derived from the RPA on formation and cohesion (on r²SCAN's orbitals) predicts that Sr6Ca7H26 in C2/m has a formation energy per hydrogen atom in the random phase approximation of -0.77 eV.
derived from the RPA on formation and cohesion (on r²SCAN's orbitals) predicts that HfTiNi2H6 in Amm2 has a formation energy per hydrogen atom in the random phase approximation of -0.465 eV.